Computed values

Crystal, Symmetry, System, Theory, Remark, Result, measured
fcc rhodium (100), -, -, r2SCAN+rVV10, -, electron work function 5.20 eV, "work function 5.3 eV (single crystal, (100) face, recommended from several methods)"
MgZn₂As₂ (112̄0), "P3̄m1, No. 164", -, "HSE06, as a correction to r2SCAN+rVV10", -, ionisation potential at the HSE06 level 4.51 eV; depth of the HSE06 conduction band minimum below the vacuum level 3.75 eV, -
MoAl₂, "Fddd, No. 70", -, r2SCAN, -, D_calc 5.47 g/cm3; formation energy with respect to competing phases 147 meV per atom; cohesive energy 4.48 eV/atom; electronic density of states at the Fermi level N(EF) 0.44 per eV per atom, -
iridium oxide, "Pa3̄, No. 205", -, r2SCAN, -, formation enthalpy -0.87 eV/atom, IrO2 (P42/mnm): formation enthalpy -242.7 kJ/mol (298.15 K)
Pd₁₃Hg₃ (102), "I4/mmm, No. 139", slab: large, r2SCAN, -, E_ads(H) from r2SCAN -0.70 eV; E_ads(O) from r2SCAN 1.16 eV; r2SCAN adsorption energy of H relative to that of O -1.86 eV, -
ScNiBiO, "P4/nmm, No. 129", -, r2SCAN, -, shear elastic modulus 24 GPa; modulus of elasticity 67 GPa, -
HfTaVN, "P4/nmm, No. 129", -, r2SCAN, -, volume per atom 13.9 Å^3/atom, -
HfNb₅C₆, "C2/m, No. 12", -, r2SCAN, -, D_calc 8.65 g/cm3; formation energy with respect to competing phases 3 meV per atom; cohesive energy 7.73 eV/atom; electronic density of states at the Fermi level N(EF) 0.33 per eV per atom, -
KGaH₄P₄O₁₄, "P1̄, No. 2", -, HSE06, -, calculated min. direct gap 7.61 eV, -
CaCdO2, R-3m, -, HSE06, or more, smallest HSE06 direct gap between the first and second conduction bands near the band edge 3 eV, -
CsLiTeO₄, "I4̄, No. 82", -, r2SCAN, -, B0 27 GPa, -
niobium trisulfide, "P2₁/m, No. 11", -, r2SCAN+D4, -, formation enthalpy -0.92 eV/atom, -
Mg₁₅CdZn₈Se₁₆S₈, "P1, No. 1", -, r2SCANh, -, formation enthalpy -1.31 eV/atom, -
VNi47Ge16, I4/mmm, -, r2SCAN, -, shear elastic modulus 96 GPa; modulus of elasticity 250 GPa, -
LiSc4Se5, I4/m, -, r2SCAN, -, D_calc 4.78 g/cm3; formation energy with respect to competing phases 3 meV per atom; cohesive energy 4.87 eV/atom; electronic density of states at the Fermi level N(EF) 0.39 per eV per atom, -
LuAg4, I4/m, -, r2SCAN, -, shear elastic modulus 34 GPa; modulus of elasticity 91 GPa, -